Simulation summary

## gas-phase protolysis Mo(CH2CHCH2)Cp(CO)2 + HI → Mo(CH2CHCH2)I(CO)2 + CpH
r²SCAN-D4//ωB97X-D3(BJ) results
remark: the same calculation in ωB97M-V missed its lab check on transition metals' reaction enthalpies
ΔH_rxn at 298 K: 91.9 kJ/mol

## the gas-phase ligand exchange IrCl(CO)3 + BH3 → IrH(CO)3 + BH2Cl
CCSD(T)//ωB97X-D3(BJ) results
remark: not checked against measurements
ΔH_rxn at 298 K: -25.9 kJ/mol

## the gas-phase reaction BiH2Br → BiH + HBr
PBE0-D3(BJ) results
remark: not checked against measurements; spin-orbit coupling is treated only roughly
enthalpy of reaction at 298 K: 98.4 kJ/mol
reaction entropy at 298 K and 1 bar: 114 J/(mol K)

## gas-phase reaction Al(CH2CHCH2)(C2H5)2 → AlH(CH2CHCH2)(C2H5) + C2H4
CCSD(T)//PBE0-D3(BJ) results
remark: the same calculation in ωB97M-V missed its lab check
enthalpy of reaction at 298 K: 114.4 kJ/mol

## the gas-phase reaction PtMe2(cod) + HF → PtMeF(cod) + CH4, cod: 1,5-cyclooctadiene
CCSD(T)//PBE0-D3(BJ) results
remark: not checked against measurements
enthalpy of reaction at 298 K: -38.2 kJ/mol

## gas-phase reaction RhCl(PF3)2 → Rh(PF3)2 + Cl
ωB97M(2)//PBE0-D3(BJ) results
remark: not checked against measurements
enthalpy of reaction at 298 K: 370.7 kJ/mol

## gas-phase reaction AlMe2(NEt2) → AlHMe2 + EtN=CHMe
CCSD(T)//PBE0-D3(BJ) results
remark: not checked against measurements
enthalpy of reaction at 298 K: 165.9 kJ/mol

## gas-phase reaction Al(C2H5)Cl2 → Al(CH2)Cl2 + CH3
ωB97M(2)//PBE0-D3(BJ) results
remark: not checked against measurements
enthalpy of reaction at 298 K: 354.7 kJ/mol

## gas-phase reaction ScCl3 + H2O → ScCl2(OH) + HCl
CCSD(T)//PBE0-D3(BJ) results
remark: not checked against measurements
enthalpy of reaction at 298 K: 21.8 kJ/mol

## gas-phase reaction Sn(hmds)2 + NH3 → Sn(NH2)(hmds) + SiMe3(NHSiMe3), hmds: bis(trimethylsilyl)amido
r²SCAN-D4//PBE0-D3(BJ) results
remark: not checked against measurements
enthalpy of reaction at 298 K: -2.5 kJ/mol

## gas-phase reaction Ni(dmap)2 + HF → NiF(dmap) + Hdmap, dmap: 1-dimethylamino-2-propoxo
ωB97M-V//PBE0-D3(BJ) results
remark: not checked against measurements; unsure, as CCSD(T) disagrees; a ground state's spin is unsure
enthalpy of reaction at 298 K: 51.9 kJ/mol
G(products) − G(reactants) at 298 K and 1 bar: 22 kJ/mol
G(products) − G(reactants) at 500 K and 1 bar: 2 kJ/mol
G(products) − G(reactants) at 700 K and 1 bar: -17 kJ/mol

## gas-phase oxidative addition Ru(cymene) + H2 → RuH2(cymene), cymene: p-cymene
PBE0-D3(BJ)//ωB97X-D3(BJ) (ωB97X-V for some structures) results
remark: the same calculation in ωB97M-V missed its lab check on transition metals' reaction enthalpies
ΔH_rxn at 298 K: -139.7 kJ/mol

## gas-phase reaction As(OtBu)3 → As(OH)(OtBu)2 + Me2C=CH2
CCSD(T)//PBE0-D3(BJ) results
remark: not checked against measurements
enthalpy of reaction at 298 K: 57.1 kJ/mol

## gas-phase reaction Al(N(CH3)2)(C2H5)2 → AlH(N(CH3)2)(C2H5) + C2H4
rev-vdW-DF2//PBE0-D3(BJ) results
remark: the same calculation in ωB97M-V missed its lab check
enthalpy of reaction at 298 K: 108.7 kJ/mol

## gas-phase reaction Zr(NMe2)4 + NH3 → Zr(NH2)(NMe2)3 + HNMe2
ωB97M-V//PBE0-D3(BJ) results
remark: not checked against measurements
enthalpy of reaction at 298 K: 5.4 kJ/mol
G(products) − G(reactants) at 298 K and 1 bar: -6 kJ/mol
G(products) − G(reactants) at 500 K and 1 bar: -15 kJ/mol
G(products) − G(reactants) at 700 K and 1 bar: -25 kJ/mol

## the gas-phase ligand exchange Ru(CH3)Cp(CO)2 + AlH3 → RuH(CH3)(CO)2 + AlH2Cp
ωB97M-V//ωB97X-D3(BJ) results
remark: not checked against measurements
ΔH_rxn at 298 K: 146.0 kJ/mol
ΔG of reaction at 100 °C and 1 bar: 122.5 kJ/mol
ΔG of reaction at 200 °C and 1 bar: 116.1 kJ/mol
ΔG of reaction at 300 °C and 1 bar: 109.7 kJ/mol
ΔG of reaction at 400 °C and 1 bar: 103.2 kJ/mol

## gas-phase reaction Hf(NMe2)4 + H2S → Hf(NMe2)3(SH) + HNMe2
CCSD(T)//PBE0-D3(BJ) results
remark: not checked against measurements
enthalpy of reaction at 298 K: -39.2 kJ/mol

## gas-phase reaction La(iPr-fmd)3 + NH3 → La(NH2)(iPr-fmd)2 + HiPr-fmd, iPr-fmd: N,N'-diisopropylformamidinato
ωB97M(2)//PBE0-D3(BJ) results
remark: not checked against measurements
enthalpy of reaction at 298 K: 117.8 kJ/mol

## gas-phase reaction TaI5 → TaI4 + I
CCSD(T)//PBE0-D3(BJ) results
remark: not checked against measurements
enthalpy of reaction at 298 K: 181.5 kJ/mol

## gas-phase reaction CoCp(CO) + Si(OH)(OSiH3)3 → CoH(OSi(OSiH3)3)Cp(CO), second reactant: a molecular model of a lone silanol; surface modeled: silica
r²SCAN-D4//ωB97X-D3(BJ) results
remark: not checked against measurements
ΔH_rxn at 298 K: -32.8 kJ/mol

## gas-phase reaction InH2(hmds) → InH + SiMe3(NHSiMe3), hmds: bis(trimethylsilyl)amido
ωB97M-V//PBE0-D3(BJ) results
remark: not checked against measurements
enthalpy of reaction at 298 K: 35.1 kJ/mol
G(products) − G(reactants) at 298 K and 1 bar: -9 kJ/mol
G(products) − G(reactants) at 500 K and 1 bar: -40 kJ/mol
G(products) − G(reactants) at 700 K and 1 bar: -70 kJ/mol

## gas-phase reaction ZnHF → Zn + HF
CCSD(T)//PBE0-D3(BJ) results
remark: not checked against measurements
enthalpy of reaction at 298 K: 64.9 kJ/mol

## the gas-phase reaction ZrEt(OMe)3 → ZrH(OMe)3 + C2H4
ωB97M-V//PBE0-D3(BJ) results
remark: not checked against measurements
enthalpy of reaction at 298 K: 113.7 kJ/mol
G(products) − G(reactants) at 298 K and 1 bar: 72 kJ/mol
G(products) − G(reactants) at 500 K and 1 bar: 41 kJ/mol
G(products) − G(reactants) at 700 K and 1 bar: 11 kJ/mol

## gas-phase ligand exchange NiCp2 + Al(CH3)3 → Ni(CH3)Cp + Al(CH3)2Cp
PBE0-D3(BJ)//ωB97X-D3(BJ) results
remark: not checked against measurements
ΔH_rxn at 298 K: 104.4 kJ/mol

## protonolysis reaction SiH(CH3)3(g) + HI(g) → SiI(CH3)3(g) + H2(g)
r²SCAN-D4//ωB97X-D3(BJ) results
ΔH_rxn at 298 K: -90.6 kJ/mol

## the gas-phase protolysis NiCp2 + HCOOH → Ni(HCOO)Cp + CpH
ωB97M-V//ωB97X-D3(BJ) results
remark: this method missed its lab check on transition metals' reaction enthalpies
ΔH_rxn at 298 K: 29.7 kJ/mol
ΔG of reaction at 100 °C and 1 bar: 17.2 kJ/mol
ΔG of reaction at 200 °C and 1 bar: 14.1 kJ/mol
ΔG of reaction at 300 °C and 1 bar: 11.2 kJ/mol
ΔG of reaction at 400 °C and 1 bar: 8.3 kJ/mol

## ligand-exchange pathway from WO2Cl2 + Al(CH3)3 to WO2(CH3)Cl + Al(CH3)2Cl in the gas phase
CCSD(T)//ωB97X-D3(BJ) results
remark: not checked against measurements
ΔH_rxn at 298 K: -56.3 kJ/mol

## gas-phase reaction Hf(NEtMe)(OMe)3 → Hf(NHMe)(OMe)3 + C2H4
ωB97M-V//PBE0-D3(BJ) results
remark: not checked against measurements
enthalpy of reaction at 298 K: 83.9 kJ/mol
G(products) − G(reactants) at 298 K and 1 bar: 34 kJ/mol
G(products) − G(reactants) at 500 K and 1 bar: 0.0 kJ/mol
G(products) − G(reactants) at 700 K and 1 bar: -34 kJ/mol

## gas-phase reaction CH3N(CH3)CH2CH2NCH2 → CH3N(CH3)CH2CH2 + CH2N
rev-vdW-DF2//PBE0-D3(BJ) results
remark: not checked against measurements
enthalpy of reaction at 298 K: 300.6 kJ/mol

## ligand-exchange pathway from GaF3 + Si2H6 to GaHF2 + SiH3SiH2F in the gas phase
r²SCAN-D4//ωB97X-D3(BJ) results
remark: not checked against measurements
ΔH_rxn at 298 K: -62.0 kJ/mol

## gas-phase reaction WBr3 → WBr2 + Br
ωB97M(2)//PBE0-D3(BJ) results
remark: not checked against measurements; a ground state's spin is unsure
enthalpy of reaction at 298 K: 367.7 kJ/mol

## gas-phase reaction CF2CO → CF2 + CO
ωB97M(2)//PBE0-D3(BJ) results
remark: not checked against measurements
enthalpy of reaction at 298 K: -0.4 kJ/mol